| crystal | symmetry | system | functional | 900 K Seebeck coefficient when doped to 1e+18 carriers per cubic centimeter [μV K⁻¹] | 900 K Seebeck coefficient when doped to 1e+19 carriers per cubic centimeter [μV K⁻¹] | 900 K Seebeck coefficient when doped to 1e+20 carriers per cubic centimeter [μV K⁻¹] |
|---|---|---|---|---|---|---|
| Cd4SiS6 | No. 9 | conduction-band electrons | HSE06 + SOC | -449 | -256 | -100 |